Fe14O19(OH)4·2H2O (C2)
functional: r²SCAN+U+rVV10
total magnetic moment per atom: 0.00 μB/atom

Sr2ScO3Cl (P-421m)
functional: r²SCAN+rVV10
density: 4.34 g/cm^3
signed distance to the hull of all other phases (positive above): -27 meV atom⁻¹
cohesive energy of the solid: 5.96 eV/atom

Co2Fe4Li5As6 (Pmm2)
functional: DFT-r2SCAN
site magnetic moment (max.): 3.01 μB
net magnetization: 0.00 T

Ti3SiO (Cmcm), (010) surface
functional: DFT-r2SCAN
surface energy: 2.03 J/m²